Relaxed structures from a DFT study of these cases:
- a regular Si-Si bond with added F near the interface of SiO2 on Si0.5Ge0.5(001) strained to Si
- a regular Si-Si bond near the interface of SiO2 on Si0.5Ge0.5(001) strained to Si

They can include metastable forms and reference structures, such as a clean host or a free molecule. Learned potentials proposed many of the starting structures, and made any amorphous part.

A periodic cell (FGe44H6O69Si89, net moment 1 μB), relaxed in r2SCAN:
209
Lattice="10.8886 0 0 0 10.8886 0 0.5626 0.159 30.5215" pbc="T T T"
O 2.87 8.157 0.134
O 8.385 2.665 0.255
Si 4.404 4.144 0.634
Si 1.699 7.083 0.592
Si 3.943 9.316 0.629
Si 1.323 1.241 0.711
Si 7.29 1.538 0.767
Si 7.505 7.347 0.768
Si 9.145 9.098 0.755
Si 9.45 3.78 0.851
Si 2.805 5.392 1.871
Si 8.316 5.494 2.003
Ge 0.147 8.23 1.97
Ge 5.625 8.228 1.95
Si 2.819 10.879 2.001
Ge 5.728 2.799 2.052
Si 8.286 10.818 2.122
Ge 0.11 2.63 2.184
Ge 4.209 6.763 3.312
Ge 4.223 1.389 3.362
Si 1.539 4.083 3.4
Ge 9.718 6.793 3.435
Si 1.5 9.556 3.431
Si 7.026 4.16 3.479
Si 6.885 9.554 3.49
Ge 9.623 1.264 3.568
Si 2.883 8.179 4.747
Si 2.895 2.769 4.793
Ge 5.564 5.436 4.837
Si 8.313 8.196 4.799
Si 8.327 2.769 4.862
Ge 0.178 5.397 4.857
Ge 0.158 10.81 4.932
Ge 5.538 10.9 4.875
Ge 1.558 1.388 6.23
Si 4.199 4.089 6.241
Ge 1.576 6.821 6.219
Ge 6.983 6.828 6.229
Si 4.161 9.513 6.224
Ge 6.969 1.399 6.253
Si 9.669 4.07 6.266
Si 9.623 9.489 6.274
Si 2.877 5.428 7.642
Si 8.304 5.41 7.623
Ge 0.155 8.175 7.646
Ge 5.586 8.221 7.637
Si 2.846 10.856 7.629
Si 8.306 10.873 7.637
Ge 0.17 2.754 7.67
Ge 5.59 2.782 7.66
Ge 4.182 1.366 9.018
Ge 9.65 6.772 9.037
Si 1.521 9.534 9.05
Si 6.976 9.555 9.043
Ge 9.635 1.365 9.069
Si 1.559 4.095 9.057
Si 6.991 4.103 9.066
Ge 4.207 6.816 9.065
Si 2.899 2.768 10.446
Si 8.307 8.179 10.399
Ge 5.585 10.901 10.418
Si 8.312 2.773 10.477
Ge 5.61 5.425 10.477
Ge 11.042 5.39 10.457
Si 2.864 8.222 10.452
Ge 11.031 10.851 10.47
Ge 1.57 1.372 11.838
Ge 1.556 6.781 11.848
Si 9.604 9.494 11.815
Si 4.212 9.586 11.817
Ge 6.919 1.415 11.873
Si 4.225 4.086 11.878
Si 9.66 4.09 11.893
Ge 7.017 6.82 11.876
Ge 10.977 8.146 13.199
Ge 5.582 8.248 13.201
Si 8.206 10.792 13.158
Ge 11.082 2.754 13.254
Si 2.906 5.41 13.261
Si 8.345 5.436 13.305
Si 2.952 10.937 13.252
Ge 5.58 2.822 13.378
Si 1.6 9.449 14.442
Ge 9.52 1.308 14.476
Ge 4.251 6.86 14.637
Si 1.593 4.086 14.675
Si 6.897 9.557 14.675
Ge 4.177 1.443 14.836
Si 7.021 4.172 14.771
Ge 9.666 6.806 14.77
Si 11.151 10.914 15.533
Si 8.365 2.689 16.013
Si 2.805 8.198 15.984
Ge 11.123 5.397 16.104
Ge 5.782 5.705 16.141
Si 8.213 8.21 16.072
Si 3.019 3.03 16.25
Ge 5.601 10.896 16.172
O 1.101 1.042 16.453
F 10.671 9.993 17.037
Si 10.075 3.635 17.283
Si 7.266 1.182 17.424
Si 4.179 4.656 17.41
Si 1.777 6.634 17.404
Si 3.986 9.612 17.382
Si 9.129 9.563 17.649
Si 0.809 2.038 17.719
O 2.31 2.665 17.756
Ge 6.931 7.133 17.802
O 3.018 5.705 17.962
O 8.387 10.956 17.973
H 3.079 10.562 18.088
H 9.639 3.991 18.643
O 6.715 2.009 18.717
O 4.955 4.026 18.701
O 0.988 7.319 18.669
Si 5.337 8.53 18.909
O 0.352 1.146 18.996
O 9.669 8.841 18.986
Si 6.26 3.399 19.413
O 7.514 4.433 19.453
O 9.609 6.271 19.559
Si 10.562 7.585 19.562
Si 8 5.971 19.695
O 5.952 9.816 19.752
O 4.75 7.502 20.055
Si 10.952 1.17 20.592
O 5.827 3.079 20.917
O 9.362 1.111 20.963
O 11.052 8.049 21.028
O 0.693 2.543 21.136
O 0.726 10.702 21.207
O 4.666 0.747 21.326
O 7.72 6.312 21.269
Si 5.66 10.368 21.255
O 3.253 2.916 21.563
Si 4.556 7.634 21.664
Si 4.715 2.3 21.785
O 1.587 4.929 21.89
Si 10.966 9.398 21.93
O 7.07 10.845 21.854
O 3.027 7.239 22.003
Si 8.623 0.23 22.124
Si 1.766 3.308 22.068
O 4.948 9.158 22.076
O 9.393 9.696 22.198
O 5.498 6.626 22.494
Si 7 6.082 22.71
Si 2.318 6.036 22.823
O 6.995 4.518 23.152
O 5.223 2.485 23.311
O 0.837 9.153 23.325
O 8.748 0.995 23.533
O 1.454 2.806 23.569
O 3.461 5.209 23.617
O 1.324 6.652 23.93
O 7.68 6.944 23.899
Si 6.215 3.476 24.131
H 1.898 3.211 24.321
Si 0.668 8.024 24.474
O 10.007 7.733 24.72
Si 8.12 1.203 25.004
O 7.223 2.551 24.986
O 5.345 4.357 25.173
Si 3.921 5.109 25.155
Si 8.586 7.2 25.218
O 7.233 10.782 25.41
O 2.753 4.201 25.824
O 4.05 6.575 25.809
O 1.341 8.533 25.832
O 9.36 1.429 26.014
O 8.749 5.797 26.024
O 7.976 8.349 26.192
O 5.46 8.826 26.194
H 2.788 10.557 26.303
Si 6.905 9.547 26.421
O 0.789 2.672 26.675
Si 4.566 7.66 26.903
Si 2.141 9.404 26.938
Si 2.062 3.554 27.134
Si 10.183 2.222 27.151
O 9.384 3.598 27.493
Si 9 5.179 27.503
O 3.279 8.401 27.553
O 3.16 2.609 27.845
O 5.321 4.157 27.92
O 6.937 10.175 27.919
O 5.44 6.834 27.998
O 1.66 4.764 28.113
O 1.111 9.941 28.066
O 10.221 6.025 28.185
O 5.42 1.456 28.252
O 7.634 5.355 28.343
O 10.367 1.171 28.375
Si 4.608 2.824 28.527
Si 6.047 5.453 28.597
Si 6.187 0.232 29.001
Si 0.609 5.533 29.067
Si 11.038 10.755 29.084
O 9.926 9.74 29.695
O 1.424 6.733 29.782
O 5.121 10.212 29.817
H 7.765 7.278 29.858
O 7.274 0.913 29.976
O 4.457 3.129 30.112
O 10.923 4.476 30.132
H 2.449 2.305 30.232
O 5.763 5.395 30.198
O 0.972 0.331 30.389

A periodic cell (FGe44H6O69Si89, charge +1), relaxed in r2SCAN:
209
Lattice="10.8886 0 0 0 10.8886 0 0.5626 0.159 30.5215" pbc="T T T"
O 2.858 8.143 0.139
O 8.376 2.648 0.255
Si 4.389 4.136 0.631
Si 1.687 7.069 0.591
Si 3.929 9.305 0.624
Si 1.309 1.223 0.711
Si 9.128 9.085 0.741
Si 7.277 1.527 0.764
Si 9.445 3.763 0.838
Si 7.492 7.33 0.754
Si 2.793 5.38 1.873
Ge 5.613 8.211 1.937
Ge 5.712 2.784 2.046
Si 8.304 5.476 1.988
Ge 0.128 8.215 1.962
Si 2.804 10.86 2.002
Si 8.271 10.802 2.117
Ge 0.102 2.618 2.179
Ge 4.199 6.75 3.305
Ge 4.21 1.371 3.355
Si 1.527 4.067 3.397
Ge 9.702 6.77 3.422
Si 1.481 9.536 3.428
Si 7.014 4.142 3.469
Si 6.869 9.532 3.481
Ge 9.615 1.246 3.557
Si 2.867 8.158 4.74
Si 2.88 2.746 4.787
Ge 0.159 5.377 4.849
Ge 5.548 5.416 4.827
Si 8.293 8.166 4.787
Si 8.314 2.745 4.851
Ge 0.137 10.791 4.93
Ge 5.52 10.877 4.865
Ge 1.542 1.365 6.227
Ge 6.954 1.372 6.24
Si 4.186 4.067 6.23
Ge 1.557 6.798 6.208
Ge 6.962 6.801 6.225
Si 4.144 9.493 6.218
Si 9.655 4.047 6.257
Si 9.597 9.459 6.259
Ge 5.575 2.753 7.646
Si 2.856 5.403 7.633
Si 8.288 5.383 7.621
Ge 11.021 8.15 7.63
Ge 5.562 8.193 7.633
Si 2.83 10.834 7.63
Si 8.276 10.835 7.629
Ge 0.151 2.726 7.668
Ge 4.175 1.345 9.013
Ge 9.626 1.308 9.046
Ge 9.639 6.748 9.025
Si 1.487 9.508 9.038
Si 6.936 9.528 9.05
Si 1.541 4.069 9.055
Si 6.973 4.061 9.058
Ge 4.182 6.789 9.055
Si 2.88 2.728 10.446
Si 2.817 8.187 10.441
Si 8.291 8.152 10.389
Ge 5.545 10.878 10.446
Si 8.293 2.693 10.451
Ge 5.583 5.391 10.456
Ge 11.025 5.374 10.452
Ge 11.016 10.825 10.481
Si 9.665 4 11.83
Ge 6.989 6.787 11.842
Si 9.584 9.463 11.819
Si 4.125 9.569 11.821
Ge 1.555 1.345 11.86
Ge 6.912 1.364 11.899
Si 4.212 4.054 11.869
Ge 1.509 6.778 11.87
Ge 5.527 8.222 13.131
Si 8.315 5.315 13.196
Si 8.223 10.761 13.211
Ge 11.072 2.72 13.272
Si 2.886 5.389 13.252
Ge 10.92 8.12 13.251
Si 2.861 10.885 13.332
Ge 5.55 2.77 13.378
Ge 9.598 1.249 14.524
Ge 4.236 6.849 14.592
Si 1.451 9.452 14.584
Si 6.822 9.486 14.634
Si 1.6 4.062 14.682
Si 7.021 4.121 14.731
Ge 9.604 6.622 14.67
Ge 4.182 1.39 14.855
Si 7.954 7.847 15.894
Si 11.074 10.886 15.884
Si 8.398 2.675 15.993
Si 2.813 8.179 15.964
Ge 11.137 5.391 16.109
Ge 5.865 5.772 16.06
Ge 5.64 10.871 16.202
Si 3.066 3.024 16.259
O 1.214 1.107 16.495
F 9.264 8.988 16.453
Si 10.096 3.638 17.296
Si 7.325 1.196 17.439
Si 4.28 4.673 17.363
Si 1.839 6.618 17.396
Si 3.972 9.611 17.366
Si 9.771 10.116 17.662
Si 0.878 2.092 17.755
O 2.364 2.758 17.798
O 3.1 5.692 17.901
Ge 6.954 7.209 17.895
H 3.041 10.563 18.038
O 8.441 10.972 17.983
H 9.663 4.032 18.645
O 5.092 4.086 18.642
O 6.801 2.047 18.725
O 1.129 7.263 18.716
O 10.065 9.066 18.846
Si 5.302 8.581 18.928
O 0.365 1.134 18.991
Si 6.359 3.448 19.411
O 7.615 4.487 19.472
O 9.624 6.488 19.502
Si 10.7 7.709 19.526
Si 8.062 6.038 19.729
O 5.926 9.875 19.736
O 4.744 7.551 20.074
Si 10.995 1.228 20.61
O 5.878 3.136 20.899
O 9.408 1.18 20.979
O 0.755 2.627 21.049
O 11.137 8.137 21.015
Si 5.679 10.427 21.25
O 4.691 0.809 21.315
O 7.796 6.346 21.302
O 0.78 10.785 21.256
O 3.303 3 21.516
Si 4.586 7.688 21.691
Si 4.752 2.366 21.763
O 7.106 10.9 21.806
O 1.623 5 21.868
Si 11.012 9.463 21.947
Si 1.812 3.38 22.021
O 3.06 7.309 22.049
Si 8.652 0.275 22.117
O 4.994 9.212 22.085
O 9.427 9.741 22.158
O 5.543 6.665 22.481
Si 7.038 6.118 22.731
Si 2.341 6.089 22.835
O 7.025 4.555 23.169
O 5.244 2.539 23.293
O 0.843 9.199 23.355
O 8.755 1.007 23.542
O 1.478 2.834 23.499
O 3.476 5.245 23.621
O 1.328 6.688 23.932
O 7.701 6.985 23.919
Si 6.234 3.51 24.138
H 1.907 3.216 24.274
Si 0.681 8.058 24.495
O 10.023 7.764 24.753
Si 8.113 1.208 25.01
O 7.228 2.565 24.986
O 5.356 4.384 25.178
Si 3.923 5.119 25.163
Si 8.602 7.226 25.244
O 7.218 10.79 25.404
O 2.756 4.188 25.805
O 4.031 6.577 25.837
O 1.369 8.557 25.846
O 9.346 1.42 26.029
O 8.753 5.814 26.036
O 7.986 8.37 26.216
O 5.462 8.818 26.188
H 2.803 10.586 26.342
Si 6.898 9.555 26.42
O 0.78 2.665 26.652
Si 4.566 7.665 26.916
Si 2.158 9.424 26.962
Si 2.05 3.55 27.113
Si 10.18 2.221 27.152
O 9.387 3.601 27.493
Si 8.992 5.178 27.509
O 3.294 8.42 27.578
O 3.138 2.61 27.843
O 5.295 4.161 27.923
O 6.917 10.184 27.917
O 5.442 6.839 28.01
O 1.636 4.767 28.081
O 1.117 9.946 28.088
O 10.199 6.027 28.211
O 5.399 1.459 28.259
O 7.62 5.336 28.344
O 10.373 1.179 28.384
Si 4.584 2.826 28.527
Si 6.036 5.449 28.6
Si 6.165 0.233 29
Si 0.6 5.52 29.061
Si 11.026 10.753 29.09
O 9.906 9.733 29.686
O 1.421 6.712 29.783
H 7.751 7.262 29.845
O 5.102 10.21 29.819
O 7.255 0.904 29.979
O 4.429 3.128 30.113
O 10.932 4.451 30.127
H 2.437 2.268 30.218
O 5.754 5.386 30.204
O 0.934 0.312 30.42

A periodic cell (FGe44H6O69Si89, charge -1), relaxed in r2SCAN:
209
Lattice="10.8886 0 0 0 10.8886 0 0.5626 0.159 30.5215" pbc="T T T"
O 2.872 8.164 0.115
O 8.388 2.679 0.249
Si 1.697 7.094 0.575
Si 3.938 9.326 0.62
Si 1.315 1.248 0.703
Si 4.404 4.151 0.652
Si 7.293 1.554 0.763
Si 7.513 7.35 0.759
Si 9.15 9.099 0.751
Si 9.45 3.791 0.856
Si 2.807 5.408 1.863
Ge 5.633 8.242 1.931
Si 8.326 5.506 2.004
Ge 0.16 8.241 1.958
Si 2.821 10.889 1.989
Ge 5.743 2.812 2.054
Si 8.3 10.833 2.104
Ge 0.122 2.647 2.177
Ge 4.238 1.395 3.346
Ge 4.226 6.775 3.295
Si 1.554 4.096 3.391
Ge 9.743 6.801 3.421
Si 1.515 9.562 3.42
Si 7.044 4.17 3.478
Si 6.903 9.567 3.468
Ge 9.641 1.271 3.552
Si 2.909 8.192 4.731
Si 2.923 2.783 4.773
Ge 0.205 5.415 4.846
Ge 5.587 5.457 4.824
Si 8.347 8.218 4.772
Ge 5.564 0.027 4.856
Si 8.354 2.778 4.851
Ge 0.181 10.824 4.913
Ge 1.589 1.397 6.199
Ge 6.997 1.409 6.238
Si 4.232 4.1 6.223
Si 9.705 4.082 6.246
Ge 1.609 6.835 6.203
Ge 7.024 6.853 6.193
Si 4.197 9.526 6.203
Si 9.658 9.502 6.258
Ge 0.213 2.76 7.64
Ge 5.629 2.798 7.646
Si 2.918 5.445 7.626
Si 8.353 5.447 7.59
Ge 0.201 8.195 7.631
Ge 5.64 8.241 7.606
Si 2.888 10.88 7.602
Si 8.344 10.889 7.624
Ge 4.225 1.377 8.998
Ge 9.688 1.377 9.042
Si 1.601 4.095 9.027
Si 7.037 4.144 9.022
Ge 4.281 6.83 9.022
Ge 9.707 6.788 9.016
Si 1.575 9.556 9.027
Si 7.016 9.569 9.031
Si 2.94 2.772 10.432
Si 8.382 2.836 10.419
Ge 0.214 5.399 10.425
Si 2.966 8.248 10.405
Si 8.356 8.185 10.383
Ge 5.638 10.937 10.411
Ge 11.079 10.866 10.446
Ge 5.658 5.441 10.458
Ge 1.599 1.394 11.825
Ge 6.981 1.51 11.798
Ge 1.677 6.783 11.756
Si 9.659 9.503 11.786
Si 4.294 9.598 11.823
Si 4.285 4.092 11.863
Si 9.731 4.11 11.878
Ge 7.067 6.819 11.866
Ge 11.095 8.1 13.084
Si 8.285 10.929 13.056
Ge 5.687 8.266 13.216
Si 2.962 10.924 13.227
Ge 11.1 2.747 13.258
Si 3.003 5.448 13.253
Si 8.398 5.433 13.309
Ge 5.643 2.846 13.378
Si 1.588 9.46 14.398
Ge 9.697 1.218 14.5
Si 1.641 4.104 14.616
Si 7.059 9.652 14.563
Ge 9.766 6.83 14.678
Ge 4.365 6.878 14.666
Ge 4.218 1.417 14.774
Si 7.104 4.152 14.826
Si 9.022 8.894 15.591
Si 10.93 10.414 15.788
Si 2.792 8.158 15.921
Si 8.409 2.541 15.997
Ge 11.133 5.364 16.059
Ge 5.62 10.843 16.099
Si 3.053 3.009 16.185
Ge 5.946 5.809 16.225
O 0.783 0.835 16.511
F 0.387 9.464 17.135
Si 10.07 3.596 17.24
Si 3.964 9.59 17.303
Si 4.25 4.658 17.379
Si 1.772 6.596 17.384
Si 7.24 1.045 17.453
O 2.278 2.523 17.59
Si 0.747 1.935 17.666
Si 8.475 9.043 17.806
O 3.041 5.663 17.9
H 3.08 10.623 17.911
Ge 6.882 7.254 18.128
O 8.083 10.643 18.062
H 9.594 4.034 18.561
O 6.721 1.969 18.705
O 4.959 3.981 18.691
O 0.971 7.154 18.699
Si 5.112 8.514 19.009
O 9.595 8.699 18.959
O 0.357 1.217 19.073
Si 6.24 3.332 19.43
Si 10.522 7.499 19.538
O 7.474 4.381 19.574
O 9.578 6.168 19.631
Si 7.966 5.921 19.821
O 5.73 9.8 19.854
O 4.346 7.602 20.143
Si 10.888 1.155 20.633
O 5.746 2.959 20.912
O 9.284 1.068 20.963
O 11.024 8.012 20.999
O 0.653 10.678 21.248
O 0.576 2.506 21.293
O 7.763 6.273 21.409
Si 5.546 10.327 21.37
O 4.532 0.686 21.493
O 3.17 2.905 21.58
Si 4.619 2.265 21.822
Si 4.404 7.63 21.756
Si 10.894 9.343 21.907
O 6.987 10.818 21.893
O 1.502 4.897 21.994
Si 8.555 0.176 22.114
Si 1.696 3.273 22.148
O 2.904 7.261 22.223
O 4.91 9.101 22.236
O 9.315 9.635 22.176
O 5.405 6.541 22.409
Si 6.903 6.052 22.753
Si 2.214 5.996 22.944
O 6.925 4.487 23.185
O 5.121 2.497 23.349
O 0.744 9.075 23.322
O 8.718 0.934 23.534
O 1.473 2.769 23.668
O 3.4 5.175 23.684
O 7.466 6.926 24.002
O 1.203 6.57 24.064
Si 6.153 3.444 24.156
H 1.962 3.187 24.384
Si 0.54 7.983 24.491
O 9.861 7.721 24.678
Si 8.091 1.168 24.995
O 7.17 2.499 24.981
O 5.32 4.331 25.227
Si 3.898 5.082 25.204
Si 8.473 7.177 25.242
O 7.214 10.745 25.422
O 4.032 6.558 25.838
O 2.742 4.168 25.88
O 1.17 8.518 25.869
O 9.325 1.428 26.012
O 8.704 5.772 26.032
O 5.405 8.843 26.233
H 2.712 10.501 26.205
O 7.912 8.309 26.266
Si 6.867 9.535 26.449
O 0.751 2.664 26.72
Si 4.514 7.664 26.92
Si 2.058 9.389 26.903
Si 10.134 2.216 27.16
Si 2.028 3.537 27.176
O 9.335 3.59 27.511
Si 8.959 5.171 27.512
O 3.197 8.389 27.526
O 3.119 2.596 27.903
O 5.26 4.183 27.944
O 6.919 10.188 27.934
O 5.387 6.858 28.035
O 1.636 4.773 28.125
O 1.1 9.991 28.061
O 10.183 6.019 28.192
O 5.412 1.482 28.252
O 7.59 5.362 28.346
O 10.302 1.169 28.39
Si 4.58 2.834 28.551
Si 6.006 5.473 28.612
Si 6.172 0.256 29.003
Si 0.584 5.549 29.067
Si 11.01 10.768 29.085
O 9.921 9.724 29.686
O 1.401 6.755 29.771
H 7.787 7.276 29.848
O 5.098 10.24 29.811
O 7.261 0.933 29.977
O 4.458 3.126 30.14
O 10.92 4.492 30.14
H 2.441 2.297 30.214
O 5.75 5.408 30.216
O 0.934 0.351 30.394

A periodic cell (FGe44H6O69Si89, charge -1), relaxed in r2SCAN:
209
Lattice="10.8886 0 0 0 10.8886 0 0.5626 0.159 30.5215" pbc="T T T"
O 2.862 8.165 0.119
O 8.371 2.669 0.256
Si 4.417 4.141 0.636
Si 1.691 7.094 0.587
Si 3.939 9.325 0.604
Si 1.316 1.258 0.701
Si 9.149 9.106 0.746
Si 7.285 1.539 0.778
Si 7.506 7.354 0.757
Si 9.43 3.787 0.855
Si 2.801 5.391 1.853
Ge 5.617 8.232 1.929
Si 8.301 5.5 2.004
Ge 0.143 8.233 1.97
Si 2.81 10.882 1.985
Ge 5.725 2.796 2.063
Si 8.286 10.819 2.122
Ge 0.096 2.633 2.177
Ge 4.203 6.764 3.296
Ge 4.212 1.384 3.356
Si 1.531 4.085 3.385
Ge 9.711 6.791 3.428
Si 1.495 9.56 3.426
Si 7.018 4.162 3.485
Si 6.875 9.551 3.477
Ge 9.62 1.264 3.567
Si 2.874 8.174 4.736
Si 2.881 2.764 4.779
Ge 0.17 5.392 4.846
Ge 5.548 5.436 4.833
Si 8.299 8.19 4.788
Si 8.318 2.762 4.861
Ge 0.148 10.808 4.932
Ge 5.526 10.893 4.865
Ge 1.549 1.387 6.224
Ge 6.953 1.389 6.245
Si 4.184 4.08 6.229
Ge 1.563 6.815 6.208
Ge 6.971 6.824 6.221
Si 4.152 9.505 6.215
Si 9.663 4.065 6.257
Si 9.605 9.48 6.264
Si 2.861 5.417 7.634
Si 8.297 5.405 7.616
Ge 5.573 8.21 7.632
Ge 11.024 8.16 7.635
Si 2.837 10.852 7.622
Si 8.281 10.857 7.637
Ge 0.155 2.74 7.667
Ge 5.571 2.767 7.651
Ge 4.178 1.349 9.019
Si 6.974 4.09 9.046
Ge 4.196 6.8 9.048
Ge 9.642 6.759 9.036
Si 1.496 9.528 9.028
Ge 9.624 1.34 9.054
Si 1.54 4.082 9.054
Si 6.946 9.541 9.055
Si 2.873 2.735 10.442
Si 2.842 8.209 10.423
Si 8.29 8.159 10.403
Si 8.293 2.748 10.453
Ge 5.595 5.412 10.46
Ge 11.029 5.38 10.463
Ge 11.004 10.827 10.465
Ge 5.556 10.887 10.455
Ge 1.534 1.345 11.838
Ge 1.532 6.805 11.837
Si 9.588 9.47 11.826
Si 4.153 9.556 11.836
Ge 6.932 1.395 11.879
Si 4.214 4.062 11.852
Si 9.641 4.054 11.87
Ge 6.99 6.8 11.871
Ge 11.026 2.697 13.249
Si 2.909 5.429 13.22
Ge 10.951 8.117 13.231
Ge 5.567 8.242 13.19
Si 8.225 10.794 13.197
Si 8.334 5.4 13.284
Si 2.834 10.862 13.291
Ge 5.559 2.783 13.354
Ge 9.629 1.2 14.558
Si 1.552 4.094 14.567
Ge 4.267 6.837 14.625
Si 1.438 9.462 14.585
Si 7.016 4.121 14.741
Si 6.903 9.512 14.67
Ge 4.145 1.366 14.759
Ge 9.594 6.795 14.764
Si 8.333 2.594 15.977
Ge 11.084 5.352 16.048
Si 2.774 8.138 15.963
Si 10.937 10.686 15.983
Si 3.029 3.034 16.062
Ge 5.86 5.722 16.113
Si 8.326 8.329 16.099
Ge 5.551 10.856 16.138
O 1.078 0.806 16.783
Si 10.055 3.555 17.209
Si 4.246 4.586 17.262
Si 7.227 1.09 17.424
Si 1.801 6.516 17.36
Si 3.989 9.522 17.367
O 2.337 2.749 17.555
Si 9.526 9.781 17.628
Si 0.875 2.07 17.775
O 3.075 5.599 17.831
Ge 7.05 7.146 17.762
O 8.206 10.777 17.905
H 3.093 10.446 18.118
O 4.97 3.9 18.548
H 9.602 3.984 18.539
O 9.676 8.379 18.539
O 6.717 1.922 18.741
O 1.097 7.049 18.729
F 10.446 10.567 18.78
Si 5.391 8.469 18.881
O 0.71 1.777 19.344
Si 6.235 3.334 19.365
O 7.479 4.376 19.442
Si 10.587 7.42 19.447
Si 8.035 5.896 19.661
O 9.664 6.086 19.652
O 5.921 9.796 19.725
O 4.794 7.458 20.049
Si 10.96 1.297 20.734
O 9.331 1.163 20.918
O 5.701 3.1 20.86
O 11.023 8.098 20.856
O 7.685 6.294 21.217
Si 5.628 10.371 21.212
O 0.71 10.762 21.216
O 4.618 0.738 21.297
O 3.145 2.852 21.611
Si 4.573 7.624 21.648
O 0.489 2.504 21.715
Si 4.64 2.29 21.757
Si 10.919 9.408 21.791
O 7.027 10.892 21.816
Si 8.597 0.235 22.035
O 3.047 7.199 21.991
O 9.336 9.682 22.045
O 1.562 4.898 22.064
O 4.931 9.16 22.051
Si 1.746 3.283 22.319
O 5.52 6.661 22.53
Si 7.017 6.081 22.672
Si 2.354 6.041 22.882
O 6.991 4.517 23.119
O 0.754 9.115 23.206
O 5.202 2.493 23.273
O 8.775 0.917 23.492
O 3.519 5.227 23.664
O 1.698 2.849 23.87
O 7.752 6.925 23.853
O 1.414 6.71 24.009
Si 6.223 3.458 24.081
Si 0.684 8.084 24.434
H 2.206 3.332 24.526
O 10.053 7.731 24.788
Si 8.161 1.189 24.948
O 7.249 2.523 24.906
O 5.395 4.319 25.183
Si 4.004 5.125 25.187
Si 8.609 7.192 25.195
O 7.276 10.786 25.424
O 1.38 8.726 25.729
O 4.166 6.594 25.817
O 2.83 4.271 25.919
O 9.406 1.46 25.951
O 8.743 5.786 26.009
O 7.964 8.326 26.172
O 5.465 8.881 26.248
Si 6.938 9.556 26.426
H 2.885 10.638 26.418
O 0.811 2.717 26.716
Si 4.589 7.688 26.927
Si 2.171 9.463 26.925
Si 10.195 2.236 27.121
Si 2.095 3.576 27.177
O 9.369 3.592 27.484
Si 9.001 5.176 27.484
O 3.254 8.386 27.527
O 3.181 2.603 27.868
O 5.327 4.181 27.931
O 6.99 10.18 27.931
O 5.445 6.87 28.05
O 1.112 9.945 28.057
O 5.462 1.469 28.237
O 1.697 4.765 28.184
O 10.236 6.014 28.155
O 10.35 1.166 28.338
O 7.644 5.372 28.341
Si 4.638 2.829 28.526
Si 6.06 5.475 28.61
Si 6.207 0.232 28.99
Si 0.602 5.543 29.075
Si 11.035 10.766 29.06
O 9.932 9.751 29.69
O 1.389 6.761 29.79
H 7.779 7.283 29.846
O 5.116 10.216 29.787
O 7.269 0.903 29.997
O 4.496 3.116 30.115
O 10.894 4.5 30.14
H 2.461 2.339 30.248
O 5.788 5.393 30.214
O 0.97 0.364 30.358
